Crystal; Case; Functional; Remark; Energy barrier measured from the isolated adsorbed reactants [eV]
Si3H8_ad + I_ad → SiH3SiH2SiH2_ad + HI_ad on TiSi(210) (Si-terminated, b < c < a); -; RPBE//rev-vdW-DF2; an adsorbate has partly split; 1.22
the reaction RuCl2(CO)3* + SiI3* → RuCl(CO)3* + SiClI3* on Ru/Si-terminated CsCl-type RuSi(110); -; optB88-vdW//rev-vdW-DF2; "the same calculation in rev-vdW-DF2 missed its lab check; further bonds break past the saddle; the top lies below the separated reactants or products"; 0.65
reaction Mo(PhEt)2* + O* → Mo(cyclo[C(CHCH3)CHCHCHCHCH])(PhEt)* + OH* on Mo(111); PhEt: ethylbenzene; rev-vdW-DF2; "this method missed its lab check; a lower minimum lies just before the saddle"; 0.16
conversion of adsorbed TiF4 and adsorbed hydrogen into adsorbed TiF3 and adsorbed HF on N/Ti-terminated TiN(100); -; optB88-vdW//rev-vdW-DF2; "the same calculation in rev-vdW-DF2 missed its lab check; freeing the products takes more than this barrier; a reactant or product has no intact minimum"; 2.28
reaction TiCpCl2* + AlH3Cl* → TiHCpCl2* + AlH2Cl* on Al-terminated γ-TiAl(110); -; r2SCAN+rVV10//rev-vdW-DF2; "the same calculation in rev-vdW-DF2 missed its lab check; the energy of spin polarization is rev-vdW-DF2's; a bond is so stretched that an adsorbate may be little more than its pieces; the barrier may be far too high, as the path may not begin at the reactant's lowest pose; the slab's lower magnetic state isn't used; further bonds break past the saddle"; 0.37
elementary step CH3C(O)CHC(CH2)O* + O* → CH2C(O)CHC(CH2)O* + OH* on Rh(111); -; r2SCAN+rVV10//rev-vdW-DF2; "the same calculation in rev-vdW-DF2 missed its lab check; the barrier may be too low, as DFT didn't follow the whole path; the slab's lower magnetic state isn't used"; 0.89
reaction Me-amd* + O* → CH3NC(CH3)NCH2* + OH* on Ni(111); Me-amd: N,N'-dimethylacetamidinate; RPBE//rev-vdW-DF2; -; 1.50
the reaction AlH3* + CoCl2* → AlH3Cl* + CoCl* on Al/Co-terminated CoAl(110); -; rev-vdW-DF2; "this method missed its lab check; the program warned about an electronic state; only an estimate, as no saddle converged; the top lies below the separated reactants or products"; -0.06
the reaction Al(C2H5)* + H* → Al* + C2H6* on Al-terminated Al3Ti(110); -; RPBE//rev-vdW-DF2; -; 1.70
elementary step CH3C(CH)OH* + O* → CH3C(C)OH* + OH* on Ru(0001); -; optB88-vdW//rev-vdW-DF2; the same calculation in rev-vdW-DF2 missed its lab check; 1.35
elementary step cyclo[CCCH2CH2CH(O)CHCH2CH2]* + O* -> cyclo[CCCH2CH2CCH(O)CH2CH2]* + OH* on the Ir(211) surface; -; r2SCAN+rVV10//rev-vdW-DF2; "the same calculation in rev-vdW-DF2 missed its lab check; a lower path, on which other bonds change too, may exist; a much lower path may exist"; 2.57
reaction Mo(N(CH3)2)4* + H* → Mo(N(CH3)2)3* + HN(CH3)2* on Si-terminated Mo3Si(110); -; rev-vdW-DF2; "this method missed its lab check; an adsorbed state has a lower form, perhaps behind a barrier; the program warned about an electronic state; only an estimate, as no saddle converged"; 1.11
the reaction H2O* + Cl* → HCl* + OH* on Si-terminated NiSi2(111); -; optB88-vdW//rev-vdW-DF2; "the same calculation in rev-vdW-DF2 missed its lab check; a lower minimum lies just before the saddle; the top lies below the separated reactants or products"; 0.14
the reaction CH3N(CH3)CH2C(CH3)(O)O* + O* → CH3N(CH3)CHC(CH3)(O)O* + OH* on Cu(111); -; RPBE//rev-vdW-DF2; -; 0.80
reaction TiCpCl3* + Si* → TiCpCl2* + SiCl* on Si-terminated C54-TiSi2(111); -; RPBE//rev-vdW-DF2; "the surface itself rearranges; the barrier may be too low, as DFT didn't follow the whole path; DFT didn't follow the whole path; the saddle is mainly another motion than the bond's breaking"; 1.21
reaction 2 NH* → NH2* + N* on N-terminated ε-TaN(10-11); -; r2SCAN+rVV10//rev-vdW-DF2; "the same calculation in rev-vdW-DF2 missed its lab check; a much lower path may exist"; 2.05
reaction Ir(EtCp)* + H* → Ir* + EtCpH* on Al/Ir-terminated IrAl(110); EtCpH: 1-ethylcyclopentadiene; rev-vdW-DF2; "this method missed its lab check; a much lower path may exist; DFT didn't follow the whole path"; 2.12
reaction H2O* + Cl* → HCl* + OH* on Mo/Si-terminated tetragonal MoSi2(110); -; rev-vdW-DF2; this method missed its lab check; 0.91
surface reaction NH3_ads + F_ads → NH2_ads + HF_ads on Si-terminated CoSi2(111); -; RPBE//rev-vdW-DF2; a lower minimum lies just before the saddle; 1.20
the reaction WOCl4* + Al* → WOCl3* + AlCl* on W(110); -; optB88-vdW//rev-vdW-DF2; "the same calculation in rev-vdW-DF2 missed its lab check; the barrier may be too low, as DFT didn't follow the whole path"; 0.10
surface reaction Mo(NH)Cl3(ads) + H(ads) → Mo(NH)Cl2(ads) + HCl(ads) on Mo/N-terminated β-Mo2N(001); -; optB88-vdW//rev-vdW-DF2; "the same calculation in rev-vdW-DF2 missed its lab check; the program warned about an electronic state; the saddle is mainly another motion than the bond's breaking"; 2.67
surface reaction RuCl4* + AlCl2* ⟶ AlCl3* + RuCl3* on the Al-terminated RuAl(100) slab; -; RPBE//rev-vdW-DF2; "the saddle is only one stage's, and another may be higher; DFT didn't follow the whole path"; 0.51
the reaction Ni(Cp)* + H* → Ni* + CpH* on Al/Ni-terminated NiAl(110); -; rev-vdW-DF2; "this method missed its lab check; the saddle is only one stage's, and another may be higher; DFT didn't follow the whole path"; 2.56
AlF_ads + H_ads → Al_ads + HF_ads on aluminum-terminated Al3Ta(110); -; r2SCAN+rVV10//rev-vdW-DF2; "the same calculation in rev-vdW-DF2 missed its lab check; a lower path, on which other bonds change too, may exist"; 1.58